reactant complex of the gas-phase protolysis Ru(CH3)Cp(CO)2 + HCOOH → Ru(HCOO)(CH3)(CO)2 + CpH, calculated as a singlet | ωB97M-V//ωB97X-D3(BJ) (remark: not checked against measurements) | enthalpy at 298 K relative to the separated reactants -24.1 kJ/mol
monoclinic zirconium(IV) oxide, complex of interstitial F and Nb incorporated on the Zr sublattice, charge +1, spin 1/2, about C1 symmetry, nucleus: Zr with 7 O at 2.07 to 2.29 Å and 1 F at 2.25 Å, 2.22 Å from the atom with the most spin | hybrid DFT (HSE06) (remark: a lower, rearranged state exists; the isotropic part is numerically unsure by about 3 MHz; the isotropic part lacks core polarization) | principal ⁹¹Zr hyperfine value (smallest in size) 0.73 MHz | principal ⁹¹Zr hyperfine value (middle in size) 4.82 MHz | principal ⁹¹Zr hyperfine value (largest in size) 5.41 MHz
a-GaZnO (Ga:Zn = 1:1), O atom (bonded to 2 Ga and 1 Zn; 2.73 Å from the defect) at an O vacancy holding one H (charge -1; as H on metal; the missing O was bonded to 2 Ga and 1 Zn; nearest metals Ga at 1.8 Å, Ga at 1.8 Å, Zn at 2.4 Å, Zn at 3.0 Å and Zn at 3.3 Å) | DFT (r2SCAN) (remark: such values missed their lab check; a learned potential made the glass; metals trap two of the electrons) | quadrupole coupling C_Q of ¹⁷O 4.70 MHz | field-gradient asymmetry η 0.59
alpha-Al2O3(0001) bearing 5.1 terminal OH/nm² and 5.1 bridging OH/nm², etch step *Al + *OH + HI(g) → *Al-I + H2O(g) (HI turning OH into H2O), periodic slab with a lateral area of 1.37 nm² | r²SCAN+rVV10 (remark: the saddle covers only a later part of the step; the saddle may be that of another motion; so low a frequency is only rough) | lower bound on the transition state's imaginary frequency 24 cm-1
non-crystalline In–Ga–Zn oxide with [In]:[Ga]:[Zn] = 5:1:6, O atom (bonded to 2 In and 2 Zn; 3.04 Å from the defect) at an O vacancy (charge +2; the missing O was bonded to 4 Zn; nearest metals Zn at 2.5 Å, Zn at 2.6 Å, Zn at 2.6 Å, Zn at 2.9 Å and Zn at 3.0 Å) | LAK on r²SCAN geometries (remark: such values missed their lab check; a learned potential made the glass) | quadrupole coupling C_Q of ¹⁷O -1.92 MHz
F at the Cu(111)/Ta-terminated rock-salt TaN(111) coincidence interface, one solute per 0.72 nm² of interface, lattice-matched at 13:9 surface cells with a 13.9° twist, mismatch strain of -2.3% and -2.3% taken up by TaN | DFT (r2SCAN) (remark: this method missed its lab check; an idealized interface, with no sites tried inside the TaN; the partner has distorted; the conductor would break within itself first) | Rice-Wang change in the work of separation per solute atom (negative if embrittling) (solute on the TaN fracture surface) -2.89 eV | change in the work of separation per area (solute on the TaN fracture surface) -0.64 J/m²
beta-gallium sesquioxide (space group C2/m), S incorporated on the O sublattice, 3-coordinate O site, mean O–Ga bond length 1.91 Å, spin-only moments 1 μB (charge +3) and 0 μB (charge +2) | hybrid DFT (HSE06) (remark: one charge is never the lowest (negative U); such values missed their lab check) | relaxation energy (charge +3, from the geometry of charge +2) 1.06 eV | Huang Rhys factor (charge +3, from the geometry of charge +2) 31 | effective phonon energy (charge +3, along the +3/+2 configuration coordinate) 28 meV | relaxation energy (charge +2, from the geometry of charge +3) 1.21 eV | Huang Rhys factor (charge +2, from the geometry of charge +3) 34 | effective phonon energy (charge +2, along the +3/+2 configuration coordinate) 30 meV
OH/Si(111) at 1 ML coverage (one OH atop each surface Si), band of the Si-O stretch of O bonded to Hf and Si (mixed with the bend of OH bonded to Si; one mode per cell) at the reacting site after the step O-H* + HfCl4 → O-HfCl3* + HCl, lateral cell size 1.2 nm² | r²SCAN+rVV10 (remark: an idealized termination; the product may have lower forms) | harmonic wavenumber 940 cm-1